[r2SCAN+rVV10] Lu2CCl2 (P3m1): ΔE_f = -1.80 eV atom⁻¹